Computed values

Within r²SCAN, an O atom (bonded to 3 In; 3.18 Å from the defect) at an O vacancy (charge 0; the missing O was bonded to 1 In, 1 Ga and 1 Zn; nearest metals Zn at 1.4 Å, Ga at 1.7 Å, In at 1.9 Å, Zn at 2.8 Å and Zn at 3.4 Å) in InGaZnO$_{4}$ (amorphous, low density, 5.53 g/cm³) (remark: not checked against measurements; a learned potential made the glass; with the core hole its sign may differ) is found to have a ΔE$_{B}$(O 1s, initial state) with respect to the pristine-film O average of -0.43 eV and an initial-state O 1s core-level binding energy shift relative to the same atom in the defect-free structure of 0.06 eV.